* Cs2Ni2W3O12 in P213, temperature: 300: Boltzmann equation in r2SCAN+U mode-averaged phonon linewidth normalized by frequency at 300 K in r2SCAN with a Hubbard U correction 5.9 %, relative coherence contribution to the lattice thermal conductivity at 300 K (r2SCAN+U) 63 %
* Cs2Cu2TiSe4 in P42/mcm: r2SCAN+rVV10 B0 35 GPa
* cadmium diarsenide (CdAs2) in I4122: r²SCAN B0 44 GPa
* Ba3GaN3 in P63/m: r2SCAN, quasi-harmonic to first order r2SCAN-calculated average linear thermal expansivity at T = 300 K 12.3 ppm/K, r2SCAN average linear TEC in the range 300–1000 K 13.0 ppm/K, average Grüneisen parameter at 300 K (r2SCAN) 0.98, constant-volume thermal pressure coefficient at 300 K from the r2SCAN functional 1.55 MPa/K, linear thermal expansion coefficient along the a axis at 300 K (r2SCAN) 10.5 ppm/K, r2SCAN b-axis CTE at 300 K 10.5 ppm/K
* BeTa4Se8 in F-43m: r2SCAN+rVV10 formation energy per atom -0.90 eV per atom
* TbPdSn in Pnma: r²SCAN crystallographic density Dx 9.62 g/cc, signed distance to the hull of all other phases (positive above) 7 meV per atom, Fermi-level density of states 0.45 per eV per atom
* KBaIn2Nb4O12 (11-23) surface in R-3m: r²SCAN γ_surf 0.82 J/m^2
* Ag4ZnAl3 in P-6m2: r2SCAN, from the Fermi surface mean free-carrier plasma frequency ωpl 6.29 eV
* ScTaN2 in P63/mmc: r²SCAN crystallographic density Dx 9.81 g/cc, Fermi-level density of states 0.007 per eV per atom
* FeCo4Ni2CuB4 (011) surface in Pm: r²SCAN γ_surf 2.52 J/m^2
* aluminum arsenate (AlAsO4) in Cmmm, temperature: 300: HSE c-axis κl at T = 300 K obtained by solving the BTE at the HSE06 level 70.36 W/m-K
* MgAl4Te7 in C2: HSEsol optical permittivity ε_opt 6.81, min ω_opt(Γ) 47 cm⁻¹, maximum zone-center phonon frequency with LO-TO splitting 362 cm⁻¹
* LuW3C in P4/mmm: r²SCAN formation energy per atom -0.13 eV per atom
* CaNi2O4 in Pnma: r2SCAN, harmonic lowest Γ-point optical phonon frequency (r2SCAN, negative if imaginary) 83 cm⁻¹, highest zone-centre mode frequency from r²SCAN, neglecting LO–TO splitting 596 cm⁻¹, lowest cell-doubling phonon frequency (r2SCAN, negative if imaginary) 50 cm⁻¹, r2SCAN imaginary soft-mode frequency (most negative value, 0 if none) 0 cm⁻¹, highest lattice vibrational frequency from the r2SCAN meta-GGA 596 cm⁻¹, first moment of the normalized r2SCAN phonon density of states 340 cm⁻¹
* Lu3MgAs3Te in I-43m, temperature: 300: Boltzmann equation in PET-MAD, on a structure that the potential relaxed and DFT didn't mean ratio of phonon linewidth to phonon frequency at 300 K from the Boltzmann equation with MLIP force constants 1.16 %, fractional contribution of the wave-like channel to κph at T = 300 K from the BTE using a machine-learning potential (MLP) 5.50 %, four-phonon scattering fraction for heat-carrying phonons at 300 K (BTE, MLIP) 4.2 %
* TiWCl6 in P-31m: r2SCAN+U+rVV10 highest magnetic moment on any atom 1.84 Bohr magnetons, magnetic polarization J 0.12 T
* Ti4WO11 in Pmm2: HSE magnetic moment per atom 0.00 μB/atom
* Ca2Mg2Zn15 (01-15) surface in R-3m: r²SCAN γ_surf 0.99 J/m^2
* LiAgGa2Se4 in I-4: r²SCAN V/N 24.1 Å3/atom
* Cs2Hg3SiTe6 in C2/c: r²SCAN magnetic moment per atom 0.00 μB/atom
* ZrSn2O6 in P42/mnm, temperature: 300: r²SCAN κL along c at 300 K (r2SCAN-BTE) 29.55 W/m-K
* rubidium disilicate (Rb2Si2O5) in P42/nmc: HSE computed VBM–CBM gap 6.23 eV
* HgZn2Te3 in Imm2, wavelength: 670, thickness: 2500, diameter: 30, bias: 5, gap: HSE06, bands: semilocal, shift: 0.54: AMSET (on r2SCAN's bands) (remark: with an input set by hand) μe in the photodiode 1000.3 cm2/V·s, photodiode hole mobility μh 55.9 cm2/V·s
* KZn2ScO4 in R-3m, temperature: 300: Boltzmann equation in r2SCAN average κL at 300 K (BTE, r2SCAN) 13.68 W/m-K, κ_lat along the lowest-conductivity axis (T = 300 K, r²SCAN) 7.03 W/m-K, r2SCAN anisotropy ratio (max/min) of the lattice thermal conductivity κL at 300 K 2.4, mean fractional phonon linewidth ⟨Γ/ω⟩ at T = 300 K from r²SCAN 1.8 %, wave-like tunneling fraction of the lattice thermal conductivity at 300 K from the Boltzmann transport equation with r2SCAN 1.94 %
* La3Cu4ScO8 in P63/mmc: r²SCAN shear elastic modulus 29 GPa, elastic modulus (E) 81 GPa
* Hg2BeTe3 in Cc, temperature: 900, bands: hse06, carriers: electrons, doping: 19: r2SCAN's bands fitted to HSE06's (with spin-orbit coupling) band-gap energy of the bands employed, from HSE06 with spin-orbit coupling (SOC) 0.89 eV
* Sr2Mg2Sb3 in C2/m: strained cells' levels (r2SCAN, without spin-orbit coupling) deformation potential constant E1 for electrons 2.1 eV
* weberite-type La3TaO7 in Cmcm: r²SCAN V/N 15.0 Å3/atom
* NiGe(BO3)2 in R-3, temperature: 300: r2SCAN+U (remark: without scattering by spins) largest principal value of the r2SCAN+U BTE lattice thermal conductivity tensor at 300 K 23.22 W/m-K, κl,avg (300 K, isotopically pure, BTE, r²SCAN+U) 21.93 W/m-K, r2SCAN+U phonon thermal conductivity in the a direction at 300 K from Boltzmann transport theory 23.22 W/m-K, b-axis κL at 300 K from the phonon BTE with r2SCAN+U 23.22 W/m-K, r²SCAN+U Boltzmann transport lattice thermal conductivity κ_lat along [001] at 300 K 17.07 W/m-K
* Mg2PbAs2 in P-3m1: r2SCAN+rVV10 B0 57 GPa
* Ba4IrPt in R-3m: r²SCAN formation energy per atom -0.44 eV per atom
* Li3PtGe2 in I41/amd: r²SCAN magnetic moment per atom 0.00 μB/atom